## La2YNi2 [Cmmm]
BEEF-vdW results
energy of formation: -0.3 eV per atom

## Co6In2Sc3Zn [C2/m, No. 12]
GGA-PBEsol results
energy of formation: -0.2 eV per atom